Computed values

CaZn2GaSi (No. 119)
functional: SevenNet-0 (machine-learned potential)
lowest zone-center optical phonon frequency (negative if imaginary): 55.42 cm-1

CSi3 (No. 156)
functional: TASK
N(E) within ~0.2 eV of EF: 0.153 states/eV per atom
mean carrier speed at the Fermi energy: 4.840 10⁵ m/s

Cs2CaCdP2 (P-4m2)
functional: N12
Hill-averaged shear modulus GH: 14.15 GPa
E_VRH: 33.89 GPa
elastic constant C11: 54.57 GPa
elastic constant C12: 13.15 GPa
elastic constant C13: 10.87 GPa

InAl3Sb4 (No. 25), +0.8% [100] uniaxial strain
functional: PBEsol+D3
calculated minimum direct energy gap: 1.113 eV

dicobalt carbide (No. 58), -1.5% (001) biaxial strain
functional: PET-OMat-S (machine-learned potential)
remark: without LO-TO splitting
maximum zone-center phonon frequency (no LO-TO splitting): 694 cm-1

NbWAl (No. 107)
functional: DFT-r2SCAN
volume: 16.5 Å3/atom

MgSbSe2I (C2/m), -0.8% uniaxial strain along [100]
functional: LMBJ
calculated minimum direct energy gap: 1.688 eV

VIr3 (No. 221), lattice parameters set to TiIr3 values
functional: DFT-HSE06
N(E) within ~0.2 eV of EF: 0.346 states/eV per atom
mean carrier speed at the Fermi energy: 6.545 10⁵ m/s